ordered Ca3AsCl1.5Br1.5 [P4mm] by DFT (PBEsol) → relative energy E_rel (reference: P-4m2 ordering) 0.108 meV atom⁻¹, hole effective mass (harmonic mean over directions) 0.364 m_e